r2SCAN+rVV10 predicts that Rb2HgPtBr6 in Fm-3m has an ε″ (interband, 3 eV) of 1.9 and an ε″ (interband, 5 eV) of 1.3. DFT-r2SCAN gives Ta4Nb4W in I4/mmm an ε″ (interband, 0.5 eV) of 129, an ε″ (interband, 0.75 eV) of 40, an ε″ (interband, 1 eV) of 15, an ε″ (interband, 1.25 eV) of 11, an ε″ (interband, 1.5 eV) of 12 and an ε″ (interband, 2 eV) of 14. DFT-r2SCAN gives orthorhombic Al$_3$In$_8$Sr$_3$ in Immm, orthorhombic an ε″ (interband, 3 eV) of 12 and an ε″ (interband, 5 eV) of 3.2. DFT-r2SCAN predicts that tetragonal Ga$_5$Mo$_2$ in P4/mbm, tetragonal has an ε″ (interband, 0.5 eV) of 51, an ε″ (interband, 0.75 eV) of 43, an ε″ (interband, 1 eV) of 37, an ε″ (interband, 1.25 eV) of 31, an ε″ (interband, 1.5 eV) of 28 and an ε″ (interband, 2 eV) of 20.